Computed values

At the DD-PBE0 on HSE06 geometries level, antisite C on the Si sublattice neighboring antisite C on the Si sublattice in 4H-carborundum (4H polytype, charge +1, spin 1/2, on the quasi-cubic site of Si and the quasi-cubic site of Si, about C1 symmetry, nucleus: Si with 4 C at 1.88 to 1.92 Å, 4.29 Å from the atom with the most spin) shows a net spin on the atom (in its Voronoi cell) of 0.014 electrons.

At the DD-PBE0 on HSE06 geometries level, S on O's site next to a vacancy of O in monoclinic HfO2 (P21/c) (charge +1, spin 1/2, on the O site with 3 Hf at a mean 2.08 Å and the O site with 3 Hf at a mean 2.08 Å, about C1 symmetry, nucleus: Hf with 7 O at 2.04 to 2.24 Å, 3.89 Å from the atom with the most spin) shows a net spin on the atom (in its Voronoi cell) of 0.006 electrons.

At the r2SCAN on HSE06 geometries level, a S dopant on an O site in ordered Hf0.5Zr0.5O2 (Pc, #7) (polar orthorhombic phase, Hf and Zr in alternate (001) planes, charge -1, spin 1/2, on the O site with 1 Hf and 2 Zr at a mean 2.11 Å, about C1 symmetry, nucleus: Hf with 7 O at 2.06 to 2.24 Å, 3.29 Å from the atom with the most spin) shows a net spin on the atom (in its Voronoi cell) of 0.026 electrons.

According to DD-PBE0 on HSE06 geometries, As on Si's site next to S on Si's site in diamond cubic Si (Fd-3m) (charge 0, spin 1/2, about Cs symmetry, nucleus: Si with 4 Si at 2.36 to 2.37 Å, 5.88 Å from the atom with the most spin, mean of 2 alike) (remark: the cell is far too small for this state) has a net spin on the atom (in its Voronoi cell) of 0.008 electrons.